Q: What does PET-OMAD-S (machine-learned potential) give for CoSi in No. 12?
A: The V/N is 12 Å3/atom.

Task: estimate the PET-OMAD-S (machine-learned potential) result for Sr2PdPtGe6 in Amm2.
Answer: V/N 20 Å3/atom